First-principles data

Within PET-OMat-S (machine-learned potential), Ca₂MgSe₃ (space group Immm) is found to have a bulk modulus B of 50 GPa.
Within PET-OMat-S (machine-learned potential), pseudocubic P₄Si₃ (space group P-43m) is found to have a bulk modulus B of 71 GPa.
Hf3TiC3N (space group Amm2) was studied in PET-MAD-S 1.6 (machine-learned potential), where its bulk modulus B equals 224 GPa.
Within MACE-MPA-0 (machine-learned potential), Hf₂InMo (space group P4/mmm) is found to have a bulk modulus B of 143 GPa.
Within HSE, Pt5AgSi (space group P4/mmm) is found to have a bulk modulus B of 215 GPa.
GePtTe (space group Pca2₁) was studied in r²SCAN, where its bulk modulus B equals 119 GPa.
Within EAM (force field), Ni₆Pd₂Pt (space group C2/m) is found to have a bulk modulus B of 176 GPa.
Within GGA-PBEsol, TiN (space group P-6m2) is found to have a bulk modulus B of 274 GPa. As measured, TiN (cubic, Fm-3m) has a bulk modulus of 325 GPa.
Within HSE, Ni₂W (space group C2/m) is found to have a bulk modulus B of 267 GPa.
Within GGA-PBEsol, AlAsInSb (space group P4/mmm) is found to have a bulk modulus B of 70 GPa.
AgNi₂Sc₃ (space group P4/mmm) was studied in r²SCAN, where its bulk modulus B equals 104 GPa.
Ag₂Cl₆Zr (space group R-3) was studied in r²SCAN+D3(BJ), where its bulk modulus B equals 23 GPa.
ScTiNi4Al2 (space group P-6m2) was studied in HSE, where its bulk modulus B equals 144 GPa.
Within GGA-PBEsol, GeMgO₆Sc₂ (space group R3) (at the lattice parameters of MgSc₂HfO₆) is found to have a bulk modulus B of 116 GPa.